Computed values

We ran r2SCAN on an O atom (bonded to 2 Ga and 2 Zn; to 2 Ga and 1 Zn without the defect; 3.09 Å from the defect) at interstitial H (charge -1; as a hydroxyl; nearest metals Ga at 2.3 Å, Zn at 2.6 Å, Zn at 2.7 Å, Ga at 2.7 Å and Ga at 3.4 Å) in non-crystalline Ga-Zn oxide of metal composition Ga:Zn = 1:5 (remark: such values missed their lab check; a learned potential made the glass; metals trap two of the electrons, and in HSE06 such forms are almost never as stable as charge +1; the sign means little, as η is near 1) and found that its ¹⁷O quadrupolar coupling constant C_Q is 4.16 MHz and its electric field gradient asymmetry parameter is 0.92.
When an O atom (bonded to 3 Ga; 3.45 Å from the defect) at interstitial H (charge +1; as a hydroxyl; nearest metals Ga at 2.5 Å, Ga at 2.5 Å, Ga at 2.8 Å, Ga at 2.8 Å and In at 3.0 Å) in amorphous In-Ga-Zn oxide (In:Ga:Zn = 1:4:1) is calculated with HSE06 on r²SCAN geometries (remark: such values missed their lab check; a learned potential made the glass), the ¹⁷O quadrupolar coupling constant C_Q is 6.42 MHz.
We ran LAK on r²SCAN geometries on an O atom (of a hydroxyl; neighbours Ga at 1.95 Å (which has 4 O), Zn at 1.98 Å (4 O); H at 1.002 Å; 1.0 Å from the defect) at interstitial H (charge +1; as a hydroxyl; nearest metals Ga at 2.3 Å, Zn at 2.3 Å, Zn at 2.7 Å, Ga at 2.8 Å and In at 3.0 Å) in amorphous InGaZnO4 of low density (5.53 g/cm³) (remark: such values missed their lab check; a learned potential made the glass) and found that its ¹⁷O quadrupolar coupling constant C_Q is 6.37 MHz and its electric field gradient asymmetry parameter is 0.31.
When an O atom (bonded to 2 Ga and 1 Zn; 3.29 Å from the defect) at an O vacancy holding one H (charge +1; as H on metal; the missing O was bonded to 2 Ga and 2 Zn; nearest metals Ga at 2.2 Å, Zn at 2.4 Å, Ga at 2.4 Å, Zn at 2.6 Å and Ga at 3.5 Å) in non-crystalline Ga-Zn oxide of metal composition Ga:Zn = 2:1 is calculated with r2SCAN (remark: such values missed their lab check; a learned potential made the glass), the ¹⁷O quadrupolar coupling constant C_Q is 4.37 MHz and the electric field gradient asymmetry parameter is 0.23.
We ran HSE06 on r²SCAN geometries on an O atom (bonded to 2 In and 1 Zn; 3.32 Å from the defect) at an O vacancy with one H 2.2 Å away (charge -1; as H on metal; the missing O was bonded to 2 In and 1 Zn; the metals nearest to the vacant site are In at 1.6 Å, Zn at 1.7 Å, In at 2.4 Å, Ga at 3.3 Å and In at 3.5 Å) in amorphous InGaZnO_x (In/Ga/Zn molar ratio 3/1/1) (remark: such values missed their lab check; a learned potential made the glass; it may ionize in a larger cell; metals trap two of the electrons, and in HSE06 such forms are almost never as stable as charge +1) and found that its ¹⁷O quadrupolar coupling constant C_Q is 5.42 MHz.
When an O atom (bonded to 2 In and 1 Ga; 2.88 Å from the defect) at an O vacancy (charge 0; the missing O was bonded to 2 In and 1 Ga; nearest metals In at 1.6 Å, Ga at 1.8 Å, In at 2.7 Å, Ga at 3.0 Å and Ga at 3.3 Å) in non-crystalline In-Ga oxide of metal composition In:Ga = 1:2 is calculated with r2SCAN (remark: such values missed their lab check; a learned potential made the glass), the ¹⁷O quadrupolar coupling constant C_Q is 5.84 MHz and the electric field gradient asymmetry parameter is 0.33.
We ran r2SCAN on an O atom (neighbours Ga at 1.86 Å (which has 4 O), Ga at 1.96 Å (4 O), Zn at 2.06 Å (5 O), Ga at 2.13 Å (6 O); 2.61 Å from the defect) at an O vacancy holding one H (charge +1; as H on metal; the missing O was bonded to 3 Ga; nearest metals Ga at 1.8 Å, Ga at 2.1 Å, Ga at 2.9 Å, Ga at 3.1 Å and Ga at 3.7 Å) in non-crystalline Ga-Zn oxide of metal composition Ga:Zn = 5:1 (remark: such values missed their lab check; a learned potential made the glass; includes a lasting rearrangement of the glass) and found that its ¹⁷O quadrupolar coupling constant C_Q is 2.93 MHz and its electric field gradient asymmetry parameter is 0.52.
When an O atom (bonded to 1 Ga and 3 Zn at 1.85 to 2.16 Å) in non-crystalline Ga-Zn oxide of metal composition Ga:Zn = 1:1 (non-defective cell, melt-quench realization 8) is calculated with LAK on r²SCAN geometries (remark: such values missed their lab check; a learned potential made the glass), the ¹⁷O quadrupolar coupling constant C_Q is 2.57 MHz.
When an O atom (bonded to 1 In, 2 Ga and 1 Zn at 1.85 to 2.52 Å) in amorphous InGaZnO_x (In/Ga/Zn molar ratio 3/2/1) (non-defective cell, melt-quench realization 3) is calculated with r²SCAN with semicore states (remark: such values missed their lab check; a learned potential made the glass), the ¹⁷O quadrupolar coupling constant C_Q is 3.78 MHz.
We ran LAK on r²SCAN geometries on an O atom (bonded to 3 In and 1 Ga at 1.94 to 2.25 Å) in non-crystalline In-Ga oxide of metal composition In:Ga = 1:1 (non-defective cell, melt-quench realization 8) (remark: such values missed their lab check; a learned potential made the glass; the sign means little, as η is near 1) and found that its ¹⁷O quadrupolar coupling constant C_Q is -2.01 MHz.
When an O atom (bonded to 4 In; 3.79 Å from the defect) at interstitial H (charge +1; as a hydroxyl; nearest metals Zn at 2.2 Å, In at 2.5 Å, In at 2.7 Å, Zn at 2.8 Å and Zn at 2.9 Å) in non-crystalline In-Zn oxide of metal composition In:Zn = 1:2 is calculated with LAK on r²SCAN geometries (remark: such values missed their lab check; a learned potential made the glass; the sign means little, as η is near 1), the ¹⁷O quadrupolar coupling constant C_Q is -2.08 MHz.
We ran r2SCAN on an O atom (bonded to 3 In; 2.85 Å from the defect) at interstitial H (charge -1; as a hydroxyl; nearest metals Ga at 2.5 Å, In at 2.7 Å, In at 2.8 Å, In at 3.0 Å and Ga at 3.0 Å) in amorphous In-Ga-Zn oxide (In:Ga:Zn = 2:3:1) (remark: such values missed their lab check; a learned potential made the glass; it may ionize in a larger cell; metals trap two of the electrons, and in HSE06 such forms are almost never as stable as charge +1) and found that its ¹⁷O quadrupolar coupling constant C_Q is 4.37 MHz and its electric field gradient asymmetry parameter is 0.24.
When an O atom (of a hydroxyl; neighbours Zn at 2.02 Å (which has 4 O), Ga at 2.10 Å (5 O), Zn at 2.28 Å (3 O); H at 0.967 Å; 0.97 Å from the defect) at interstitial H (charge -1; as a hydroxyl; nearest metals Zn at 2.3 Å, Zn at 2.5 Å, Ga at 2.6 Å, Ga at 2.6 Å and Zn at 2.7 Å) in amorphous InGaZnO_x (In/Ga/Zn molar ratio 1/3/6) is calculated with HSE06 on r²SCAN geometries (remark: such values missed their lab check; a learned potential made the glass; it may ionize in a larger cell; metals trap two of the electrons, and in HSE06 such forms are almost never as stable as charge +1), the ¹⁷O quadrupolar coupling constant C_Q is -6.33 MHz and the electric field gradient asymmetry parameter is 0.16.
We ran r2SCAN on an O atom (bonded to 1 In and 3 Ga; to 2 Ga without the defect; 2.67 Å from the defect) at interstitial H (charge -1; as H on metal; nearest metals Ga at 1.6 Å, Ga at 2.7 Å, Ga at 2.9 Å, Zn at 3.2 Å and Zn at 3.4 Å) in amorphous In-Ga-Zn oxide (In:Ga:Zn = 1:2:1) (remark: such values missed their lab check; a learned potential made the glass; usually not the lowest form at this charge) and found that its ¹⁷O quadrupolar coupling constant C_Q is 4.21 MHz and its electric field gradient asymmetry parameter is 0.22.
When an O atom (bonded to 2 In and 2 Zn; 3.23 Å from the defect) at an O vacancy (charge +2; the missing O was bonded to 2 In, 1 Ga and 1 Zn; nearest metals In at 2.3 Å, Zn at 2.5 Å, Ga at 2.8 Å, In at 2.8 Å and Ga at 3.0 Å) in amorphous InGaZnO_x (In/Ga/Zn molar ratio 1/1/2) is calculated with r2SCAN (remark: such values missed their lab check; a learned potential made the glass), the ¹⁷O quadrupolar coupling constant C_Q is 1.62 MHz and the electric field gradient asymmetry parameter is 0.56.
When an O atom (bonded to 3 Ga; 3.64 Å from the defect) at interstitial H (charge -1; as a hydroxyl; nearest metals Ga at 2.5 Å, Ga at 2.5 Å, Ga at 2.6 Å, Ga at 2.6 Å and Ga at 3.0 Å) in non-crystalline In-Ga oxide of metal composition In:Ga = 1:5 is calculated with HSE06 on r²SCAN geometries (remark: such values missed their lab check; a learned potential made the glass; metals trap two of the electrons, and in HSE06 such forms are almost never as stable as charge +1), the ¹⁷O quadrupolar coupling constant C_Q is 5.33 MHz.
When an O atom (bonded to 2 In and 1 Zn; to 2 In, 1 Ga and 1 Zn without the defect; 3.42 Å from the defect) at interstitial H (charge -1; as a hydroxyl; nearest metals In at 2.6 Å, In at 2.7 Å, Ga at 2.7 Å, In at 2.8 Å and In at 3.0 Å) in amorphous InGaZnO_x (In/Ga/Zn molar ratio 2/1/2) is calculated with r2SCAN (remark: such values missed their lab check; a learned potential made the glass; it may ionize in a larger cell; metals trap two of the electrons, and in HSE06 such forms are almost never as stable as charge +1; includes a lasting rearrangement of the glass), the ¹⁷O quadrupolar coupling constant C_Q is 4.50 MHz and the electric field gradient asymmetry parameter is 0.66.
When an O atom (bonded to 2 In, 1 Ga and 1 Zn; 3.05 Å from the defect) at interstitial H (charge -1; as a hydroxyl; nearest metals Zn at 2.4 Å, Zn at 2.5 Å, Ga at 2.5 Å, In at 2.8 Å and Ga at 3.0 Å) in amorphous InGaZnO_x (In/Ga/Zn molar ratio 2/1/3) is calculated with r2SCAN (remark: such values missed their lab check; a learned potential made the glass; metals trap two of the electrons, and in HSE06 such forms are almost never as stable as charge +1; includes a lasting rearrangement of the glass), the ¹⁷O quadrupolar coupling constant C_Q is 2.46 MHz and the electric field gradient asymmetry parameter is 0.73.
We ran HSE06 on r²SCAN geometries on an O atom (bonded to 4 In; 3.71 Å from the defect) at an O vacancy holding two H (charge +2; as one H on metal and a hydroxyl; the missing O was bonded to 2 In and 2 Zn; nearest metals Zn at 2.2 Å, In at 2.2 Å, Zn at 2.3 Å, In at 2.6 Å and In at 2.9 Å) in non-crystalline In-Zn oxide of metal composition In:Zn = 2:1 (remark: such values missed their lab check; a learned potential made the glass; includes a lasting rearrangement of the glass) and found that its ¹⁷O quadrupolar coupling constant C_Q is 2.37 MHz.
When an O atom (bonded to 3 In and 1 Zn at 2.12 to 2.32 Å) in amorphous In-Zn oxide (In:Zn = 5:1) (defect-free, quenched sample 7) is calculated with r²SCAN with semicore states (remark: such values missed their lab check; a learned potential made the glass), the ¹⁷O quadrupolar coupling constant C_Q is 3.66 MHz.
We ran LAK on r²SCAN geometries on an O atom (bonded to 3 In and 1 Ga at 2.11 to 2.32 Å) in non-crystalline In-Ga oxide of metal composition In:Ga = 2:1 (non-defective cell, melt-quench realization 7) (remark: such values missed their lab check; a learned potential made the glass) and found that its ¹⁷O quadrupolar coupling constant C_Q is -2.36 MHz.